Task: estimate the r2SCAN result for the (010) surface of PdNiGeSi (space group Pmn21) (11.5 Å film) (remark: doubtful: it includes the strain energy of another functional's geometry).
Answer: surface energy 1.47 J/m2

Q: What does r²SCAN+rVV10 give for a (100) slab of NbNi3 (space group Pmmn) (film thickness 6.3 Å) (remark: doubtful: it includes the strain energy of another functional's geometry)?
A: The surface energy is 2.63 J/m2.

Q: What does PBE give for a (100) slab of ordered W0.5Mo0.5Si2 (space group Cmmm) (film thickness 4.6 Å)?
A: The surface energy is 2.17 J/m2.

Task: estimate the PBEsol result for a (10-10) slab of ClHLi2 (space group R-3m) (film thickness 6.7 Å).
Answer: surface energy 0.43 J/m2

Q: What does PBE give for the (110) surface of alpha-CsCl (space group Pm-3m) (23.0 Å film)?
A: The surface energy is 0.18 J/m2.

Q: What does PBEsol give for the (001) surface of MnP-type PdGe (space group Pnma) (12.4 Å film)?
A: The surface energy is 1.44 J/m2.

Task: estimate the PBE result for a (010) slab of AlAs3GaIn (space group Imm2) (film thickness 8.3 Å).
Answer: surface energy 0.55 J/m2

Task: estimate the PET-OMat-S (machine-learned potential) result for a (100) slab of GaHf2Si (space group Pmn21) (film thickness 5.6 Å).
Answer: surface energy 1.87 J/m2

Q: What does WC give for the (111) surface of L12 Ni3Fe (space group Pm-3m) (6.1 Å film) (remark: doubtful: it includes the strain energy of another functional's geometry)?
A: The surface energy is 2.35 J/m2.

Q: What does LDA give for a (111) slab of fluorite-type Al2Cu (film thickness 9.9 Å) (remark: doubtful: it includes the strain energy of another functional's geometry)?
A: The surface energy is 1.44 J/m2.

Task: estimate the PBE result for a (010) slab of ordered Ta0.5Nb0.5P2 (space group Cm) (film thickness 9.9 Å).
Answer: surface energy 1.86 J/m2

Task: estimate the LDA result for a (100) slab of CoGePtSi (space group P21) (film thickness 4.8 Å) (remark: doubtful: it includes the strain energy of another functional's geometry).
Answer: surface energy 1.19 J/m2

Q: What does RPBE give for a (110) slab of CoNiPd2 (space group Pmm2) (film thickness 8.5 Å) (remark: doubtful: it includes the strain energy of another functional's geometry)?
A: The surface energy is 1.20 J/m2.

Q: What does r2SCAN give for a (100) slab of PtRu3 (space group Imm2) (film thickness 4.1 Å) (remark: doubtful: it includes the strain energy of another functional's geometry)?
A: The surface energy is 2.83 J/m2.

Q: What does LDA+U give for a (001) slab of CoSSb (space group P213) (film thickness 5.8 Å) (remark: doubtful: it includes the strain energy of another functional's geometry)?
A: The surface energy is 1.03 J/m2.

Q: What does MACE-MPA-0 (machine-learned potential) give for a (100) slab of AlGa2Sb3 (space group Imm2) (film thickness 8.8 Å)?
A: The surface energy is 0.46 J/m2.

Task: estimate the PBEsol result for a (110) slab of AlCoCu (space group F-43m) (film thickness 3.9 Å) (remark: doubtful: it includes the strain energy of another functional's geometry).
Answer: surface energy 1.61 J/m2

Task: estimate the MACE-MPA-0 (machine-learned potential) result for a (100) slab of Al6Cu (space group C2/m) (film thickness 5.6 Å).
Answer: surface energy 0.85 J/m2

Task: estimate the r2SCAN result for a (010) slab of CoTe2 (space group Pnnm) (film thickness 15.5 Å) (remark: doubtful: it includes the strain energy of another functional's geometry).
Answer: surface energy 0.22 J/m2

Q: What does PBE give for a (0001) slab of trigonal Te (film thickness 9.9 Å)?
A: The surface energy is 0.34 J/m2.

Task: estimate the PET-OMat-S (machine-learned potential) result for a (111) slab of Cl6K2Mo (space group Fm-3m) (film thickness 16.8 Å).
Answer: surface energy 0.04 J/m2

Task: estimate the PBE result for a (11-20) slab of ordered Ga0.5Al0.5Sb (space group R3m) (film thickness 8.8 Å).
Answer: surface energy 0.49 J/m2

Task: estimate the PBEsol result for the (100) surface of Ga2AlNAs2 (space group Imm2) (7.4 Å film).
Answer: surface energy 0.66 J/m2

Task: estimate the PBEsol result for a (010) slab of HfO4Si (space group Cmmm) (film thickness 13.1 Å) (remark: doubtful: it includes the strain energy of another functional's geometry).
Answer: surface energy 1.30 J/m2

Q: What does PET-MAD-S 1.6 (machine-learned potential) give for the (11-20) surface of InBP2 (space group R3m) (5.4 Å film)?
A: The surface energy is 0.33 J/m2.

Q: What does MACE-MPA-0 (machine-learned potential) give for the (10-10) surface of CoNi2Al3 (space group P-3m1) (17.5 Å film)?
A: The surface energy is 1.96 J/m2.

Task: estimate the r²SCAN+D3(BJ) result for a (11-20) slab of ordered ZnS0.5Te0.5 (space group P3m1) (film thickness 8.1 Å) (remark: doubtful: it includes the strain energy of another functional's geometry).
Answer: surface energy 0.35 J/m2

Q: What does PW91 give for a (11-20) slab of Föppl-structure LiO (film thickness 7.9 Å) (remark: doubtful: it includes the strain energy of another functional's geometry)?
A: The surface energy is 1.01 J/m2.

Task: estimate the PET-OMat-S (machine-learned potential) result for a (010) slab of GeMoSi (space group P21/m) (film thickness 3.4 Å).
Answer: surface energy 1.72 J/m2

Task: estimate the PBEsol result for a (010) slab of Fe3NiPdPt (space group Amm2) (film thickness 3.7 Å).
Answer: surface energy 2.36 J/m2

Q: What does PBE give for the (010) surface of HfTiSi2 (space group P21/m) (3.7 Å film)?
A: The surface energy is 1.94 J/m2.

Q: What does PBEsol give for a (110) slab of MoW2 (space group Cmme) (film thickness 6.4 Å) (remark: doubtful: it includes the strain energy of another functional's geometry)?
A: The surface energy is 3.86 J/m2.